Calculated properties

HSE06@PBE gives ordered Mg₀.₅Hg₀.₅S(112̄0) (space group R3m) (8.3 Å film) an electron affinity of 4.19 eV.